Simulation summary

| crystal | symmetry | system | theory | remark | result |
|---|---|---|---|---|---|
| TS for inward diffusion of Si at Cu(100) | - | 1.7 Si atoms/nm², between its most stable site on the surface and that 2.15 to 4.3 Å deep | rev-vdW-DF2 | a whole plane shifted sideways, so it may depend on the slab's size; the saddle leads to a state with a displaced host atom | maximum host-atom displacement 1.08 Å; host-lattice distortion energy E_dist 2.85 eV |
| amorphous In-Ga-Zn-O (In:Ga:Zn = 3:2:1) | - | O atom (bonded to 2 In and 1 Ga; 2.93 Å from the defect) at an O vacancy holding one H (charge -1; as H on metal; the missing O was bonded to 4 In; nearest metals In at 1.9 Å, In at 2.1 Å, In at 2.4 Å, In at 2.9 Å and Ga at 3.5 Å) | DFT-r2SCAN | such values missed their lab check; a learned potential made the glass; it may ionize in a larger cell; metals trap two of the electrons, and in HSE06 such forms are almost never as stable as charge +1 | C_Q(¹⁷O) 5.35 MHz; ηQ 0.23 |
| aqueous [Hf(C5H7O2)2(H2O)4]²⁺ ion | - | square antiprismatic, singlet, ligand bound by 4 carbonyl O; ligand, in any protonation state: acetylacetonate | B3LYP-D4/C-PCM with 12 explicit outer waters | - | mean Hf–O bond length to the ligand's carbonyl group 2.158 Å; mean Hf–O(water) bond distance 2.274 Å; number of solute–H···OH₂ hydrogen bonds to the outer waters 8; number of hydrogen bonds accepted from outer-sphere water molecules 2 |
| amorphous indium gallium oxide with an atomic In:Ga ratio of 1:5 | - | O atom (bonded to 2 In and 1 Ga; 3.95 Å from the defect) at an O vacancy (charge 0; the missing O was bonded to 1 In and 2 Ga; nearest metals Ga at 1.4 Å, In at 1.7 Å, Ga at 2.6 Å, Ga at 3.5 Å and Ga at 3.5 Å) | LAK on r2SCAN geometries | such values missed their lab check; a learned potential made the glass; includes a lasting rearrangement of the glass | C_Q(¹⁷O) 4.95 MHz |
| Ca and Sn co-doped wurtzite GaN (16.7% and 16.7% of cation sites, respectively) | - | stress-free, one quasi-random Ga32Ca8Sn8N48 cell, lowest unconstrained path found for polarization reversal in 48 formula units | HSE06 on r2SCAN+rVV10 geometries | not checked against measurements | ferroelectric switching barrier 75.6 meV per formula unit |
| gallium(III) phosphide | - | Te–vacancy defect pair (Te_{P}–V_{Ga}), charge +1, spin 3/2, about C3v symmetry, nucleus: Ga with 4 P at 2.35 to 2.36 Å, 2.35 Å from the atom with the most spin, mean of 6 alike | DFT-HSE06 | the ground state is unsure; the isotropic part lacks core polarization | isotropic hyperfine parameter a(⁶⁹Ga) -21.1 MHz; dipolar hyperfine coupling T(⁶⁹Ga) (A∥ = A_iso + 2T) 0.99 MHz |
| amorphous Si52N56H16 (a model of Si-rich SiN:H at 13 at.% H concentration) | - | reaction Si-Si + HCl → Si-Cl + H-Si of one molecule with one Si-Si bond, at one 2.44 Å bond picked as typical, with the attacked Si bonded to 3 N and 1 Si, and the leaving Si to 3 N and 1 Si at angles of 90°, 114° and 119° to the bond | PBE0-D3(BJ) on r2SCAN+rVV10 geometries | the same calculation in r2SCAN+rVV10 missed its lab check on reaction energies; the glass is a bond-switching model | ΔrE relative to the infinitely separated molecule and glass, negative if exoergic 1.32 eV |
| (10-14) MnCl2 | - | reaction Mn(NH2)* + Cl* + NH3(g) → Mn(NH2)2* + HCl(g) at a top Mn atom (originally bonded to 5 Cl), 1.58 nm² cell | ωB97M-V//r2SCAN+rVV10 | not checked against measurements | reaction energy of the ligand uptake step 1.05 eV |
| amorphous indium zinc oxide with an atomic In:Zn ratio of 2:1 | - | In atom (bonded to 4 O and 1 H; to 5 O without the defect; 1.91 Å from the defect) at interstitial H (charge -1; as H on metal; nearest metals In at 1.8 Å, In at 1.9 Å, In at 3.0 Å, In at 3.4 Å and Zn at 3.7 Å) | DFT-r2SCAN | such values missed their lab check, which had only other elements; a learned potential made the glass; usually not the lowest form at this charge; includes a lasting rearrangement of the glass | QCC C_Q for In-115 99 MHz; ηQ 0.72 |
| interstitial H near the Ge(001)/GeO2 interface | - | 0.3 Å into the amorphous GeO2 from interface 2, bonded to 1 O at charge +1, bonded to 1 O at charge -1 | HISS | one site in one model; one charge is only metastable; includes a wider rearrangement of the stack; the H stays a proton, with its electrons on the stack's own atoms; the same calculation in HSE06 missed its lab check | defect level (+1/-1) above EV of germanium 0.94 eV |
| interstitial H near the Si(110)/SiO2 interface | - | 1.3 Å into the amorphous SiO2 from interface 1, bonded to 2 Si at charge +1, bonded to 1 Si at charge -1 | DFT-HSE06 | one site in one model; a metastable level; its rebonding leaves an atom further out short of a bond; this method missed its lab check | defect level (0/-1) above EV of silicon 0.64 eV; E_CBM(Si) − ε(0/-1) 0.49 eV; (0/-1) charge transition level above the VBM of amorphous SiO2 4.17 eV; CTL (0/-1) depth below the a-SiO2 CBM 3.30 eV |
| ordered Ga0.875Al0.125As | F-43m, #216 | C at an interstitial site, an ordered alloy, with the pure elements as reservoirs | rev-vdW-DF2 with HSE06 band edges | a lower state may be missing; not checked against measurements | defect formation energy E^f for a mid-gap Fermi level 4.63 eV; favoured charge state with the Fermi energy at the middle of the band gap 0.00 e |
| Al(C2H5)Cl2(ads) → Al(C2H5)Cl(ads) + Cl(ads) on Al/Cu-terminated θ-CuAl2(101) | - | - | RPBE//rev-vdW-DF2 | - | activation energy (Ea) relative to the adsorbed reactant state 0.04 eV; transition-state energy relative to the gas-phase reactant -0.50 eV |
| amorphous indium zinc oxide with an atomic In:Zn ratio of 1:5 | - | Zn atom (bonded to 5 O; 3.80 Å from the defect) at an O vacancy holding one H (charge -1; as H on metal; the missing O was bonded to 4 Zn; nearest metals Zn at 1.7 Å, Zn at 1.8 Å, Zn at 1.9 Å, Zn at 2.1 Å and Zn at 3.2 Å) | DFT-r2SCAN | not checked against measurements; a learned potential made the glass; it may ionize in a larger cell; metals trap two of the electrons, and in HSE06 such forms are almost never as stable as charge +1; without the cell's charged background, about 0.2 eV higher per unit of positive charge; with the core hole its sign may differ | initial-state Zn 1s core-level shift (CLS) from the mean Zn binding energy in the defect-free film -0.43 eV; Zn 1s BE shift (initial state only, same atom, defective minus pristine) 0.07 eV |
| N diffusion along the coincidence interface of Cu(111) with N-terminated wurtzite AlN(000-1) | - | matched at 13:9 surface cells, rotated by 13.9°, AlN strained by -2.2% and -2.2% | DFT-PBEsol | the same calculation in r2SCAN missed its lab check; an idealized interface; the cell's two interfaces act on each other across the thin layer | ΔE_seg (reference: most stable solute site in bulk Cu, negative = segregation favored) -0.56 eV |
| Al3Ru2 | I4/mmm, #139 | vacancy-assisted Sb migration, on Al's site, paired with a vacancy of Al | PBEsol on r2SCAN geometries | not checked against measurements | binding energy of the solute–vacancy pair (positive values mean binding) 0.66 eV |
| amorphous gallium zinc oxide with an atomic Ga:Zn ratio of 2:1 | - | Ga atom (neighbours O at 1.80, 1.86, 1.87 and 1.89 Å; nearest metal Ga at 3.02 Å), defect-free, quenched sample 6 | LAK ΔSCF on r2SCAN geometries | not checked against measurements; a learned potential made the glass | core-electron binding energy shift ΔCEBE of Ga 2p from the Ga mean in the defect-free film 0.08 eV |
| the reactant complex of the gas-phase protolysis TaH3Cp2 + CH3SH → TaH3(CH3S)Cp + CpH | - | singlet | PW6B95-D3(BJ)//ωB97X-D3(BJ) | not checked against measurements | enthalpy relative to the separated reactants at 298 K -18.5 kJ mol⁻¹ |
| reaction cyclo[CCHCHCHCH]* → CHCHCHCHC* on Al/Cu-terminated η2-CuAl(001) (axes b < c < a) | - | - | harmonic transition-state theory on rev-vdW-DF2 | this method missed its lab check on barriers | log10(k1/s⁻¹), forward step, T = 200 °C -12.4; log10(k1/s⁻¹), forward step, T = 300 °C -8.0; log10(k1/s⁻¹), forward step, T = 400 °C -5.0; log10 kr (s⁻¹) for the reverse reaction at 300 °C 0.7 |
| isolated Cl atom on free-standing pristine single-layer 1H-MoS2 | - | at the transition state for passing through | rev-vdW-DF2 on r2SCAN+rVV10 geometries | bonds of the sheet break open; new bonds form within the sheet | M_tot (spin) 1 Bohr magnetons |
| amorphous indium gallium oxide with an atomic In:Ga ratio of 1:2 | - | In atom (neighbours O at 2.01, 2.05, 2.10, 2.20, 2.23 and 2.59 Å; nearest metal In at 3.07 Å), defect-free, quenched sample 3 | LAK ΔSCF on r2SCAN geometries | not checked against measurements; a learned potential made the glass | core-electron binding energy shift ΔCEBE of In 3d from the In mean in the defect-free film 0.04 eV |
| COOH adsorbed on Ru(10-15) precovered with 1.2 dmpd per nm² | - | 1.69 nm² cell, dmpd: 2,4-dimethylpentadienyl | rev-vdW-DF2 | - | shortest O-Ru distance (adsorbate O, surface Ru) 2.14 Å; shortest C-Ru distance (adsorbate C, surface Ru) 2.02 Å; longest oxygen-carbon bond length in the adsorbate 1.35 Å; d(O–H) in the adsorbate 0.98 Å |
| SiO2(101) (α-cristobalite, 4.9 single silanols/nm²) | - | band of the bend of CH bonded to two C and Ru (mixed with the C-C stretch of CH bonded to two C and Ru; the 4th highest in wavenumber of 8 such; 2 modes per cell) at the reacting site after the step Ru(chd)(CO)3 → Ru(chd)(CO)2* + CO (chd = 1,3-cyclohexadiene), 1.6 nm² cell | DFT-PBEsol | not checked against measurements; the product may have lower forms | infrared intensity I⊥ (per cell, field perpendicular to the surface plane) 4.0 km/mol |
| bare monoclinic ZrO2(-111) | - | reaction Ti(NMe2)4 → Ti(NMe2)3* + NMe2* (dissociative adsorption), 1.33 nm² cell | r2SCAN+rVV10 | not checked against measurements | E_ads before reaction (negative = bound) -3.03 eV; E(product) − E(separated reactants) -2.24 eV; ΔE from the isolated reactants to the product at the lowest-energy site found -3.58 eV |
| the first transition state in the aqueous cleavage of the Ga-O bond of Ga(OH)F(H2O)-OGa(OH)2(H2O) (a cluster model of Ga2O3) by H3PO4 | - | 3 further explicit waters, etchant at 1 mol/L, a path on which the metal first binds the new group; at this point: Ga-O forms | B3LYP-D4/C-PCM | - | length of the Ga–O bond to the leaving group 1.898 Å; imaginary frequency magnitude 55 cm^-1; Ga-O distance (forming bond) 2.725 Å; ∠(incoming group···central atom–leaving group) 68 deg |
| interstitial hydrogen near the interface of amorphous SiO2 on (010) β-Ga2O3 | - | 0.0 Å into the β-Ga2O3 from interface 2, bonded to 1 O at charge +1, bonded to 1 Ga at charge -1 | DFT-HSE06 | one site in one model; one charge is only metastable; the H stays a proton, with its electrons on the stack's own atoms; this method missed its lab check | E(+1/0) − EV(β-Ga2O3) 4.45 eV; transition level below conduction band of β-Ga2O3 (+1/0) -0.25 eV; (+1/0) charge transition level above the VBM of amorphous SiO2 4.17 eV; CTL (+1/0) depth below the a-SiO2 CBM 3.30 eV; E(0/-1) − EV(β-Ga2O3) 4.28 eV; transition level below conduction band of β-Ga2O3 (0/-1) -0.08 eV |
| gallium(III) nitride | - | Ca–F defect pair (Ca_{Ga}–F_{N}), charge +1, Cs symmetry | HSE06 at r2SCAN's lattice | - | average distance between the defect F atom and 2 neighboring Ga atoms 2.130 Å |
| aq. HO2⁻ oxidation of SiH2(SiH3)-SiH3 (Si-Si bond, Si cluster model) | - | 4 further explicit waters, etchant at 1 mol/L, multistep oxidation | PBE0-D3(BJ)/SMD//B3LYP-D4 | this method missed its lab check | G(reactant complex) − G(separated reactants) at 25 °C 20.7 kJ mol⁻¹; relative Gibbs energy of TS1 (Si-O formation, 25 °C, separated reactants taken as zero) 37.5 kJ mol⁻¹; G_rel (intermediate, scissile bond intact, 25 °C, zero at separated reactants) 21.4 kJ mol⁻¹; free energy of the second transition state (Si–O bond forming, Si–Si and O–O bonds breaking, hydrogen transfer) with respect to the isolated reactants at 25 °C 50.8 kJ mol⁻¹; Gibbs free energy change from the separated reactants to the product complex at 25 °C -470.8 kJ mol⁻¹ |
| amorphous indium zinc oxide with an atomic In:Zn ratio of 5:1 | - | In atom (with a share of the trapped electrons; neighbours O at 2.10, 2.17 and 2.21 Å; nearest metal In at 2.82 Å; 3.06 Å from the defect) at interstitial H (charge -1; as a hydroxyl; nearest metals In at 2.6 Å, In at 2.8 Å, In at 2.8 Å, In at 2.8 Å and In at 2.8 Å) | r2SCAN ΔSCF | not checked against measurements; a learned potential made the glass; it may ionize in a larger cell; metals trap two of the electrons, and in HSE06 such forms are almost never as stable as charge +1; includes a lasting rearrangement of the glass; without the cell's charged background, about 0.2 eV higher per unit of positive charge | core-electron binding energy shift ΔCEBE of In 3d from the In mean in the defect-free film -0.29 eV |
| HCl/a-Al2O3 (coverage 14.4 nm⁻², clean starting surface) | - | 1.11 nm² cell | RPBE//r2SCAN+rVV10 | a rebuilt layer, which a real surface needn't reach; one patch of a glass that a learned potential made | ΔE_vac vs. the unmodified surface (referenced to the potential deep in the slab) 1.72 eV |
| O-doped AlP (F-43m, 3.8×10²⁰ cm⁻³, 1.56% of P sites substituted) | - | periodic array of neutral dopants, at the undoped r2SCAN lattice, site symmetry 3m, no spin-orbit coupling | LAK on r2SCAN geometries | not checked against measurements | computed center of gravity of the majority-spin in-gap impurity band relative to the valence-band maximum 1.44 eV; computed lower edge of the majority-spin in-gap impurity band relative to the VBM 1.30 eV; computed height of the majority-spin in-gap dopant band top above the VB edge 1.49 eV; occupied fraction of the impurity-derived majority-spin gap states 100 %; weight of the majority-spin in-gap impurity states on the O site 13 %; total projected weight on O's neighbors of the in-gap impurity states in the majority spin channel 38 % |
| pristine Al(111) slab | - | band of the antisymmetric Mo-F stretch of F bonded to Al and Mo (mixed with the motion of the slab's own bonds; 2 modes per cell) at the reacting site after the step MoF6 → MoF5* + F*, 1.1 nm² cell | r2SCAN+rVV10 | such values missed their lab check in r2SCAN+rVV10; the product may have lower forms; less sure, as it couples to atoms that were held | mean harmonic wavenumber weighted by IR intensity 347 cm^-1 |